[HSE06 on r2SCAN geometries] amorphous InGaZnO4 of low density (5.53 g/cm³), O atom (bonded to 1 In and 2 Ga at 1.83 to 2.08 Å), defect-free, quenched sample 4 (remark: such values missed their lab check; a learned potential made the glass): C_Q(¹⁷O) = 5.88 MHz